{"compound": "AlGe5", "space_group": "#63", "method": "r2SCAN", "formation energy from the elements [eV per atom]": 0.02}
{"compound": "ReCoCu2AuGe", "space_group": "#12", "method": "r2SCAN", "formation energy from the elements [eV per atom]": 0.03}
{"compound": "Mg2Cd4Ge3", "space_group": "#71", "method": "r²SCAN+rVV10", "formation energy from the elements [eV per atom]": -0.05}
{"compound": "BaZn4", "space_group": "#139", "system": "spin polarisation off", "method": "r2SCAN", "formation energy from the elements [eV per atom]": -0.19}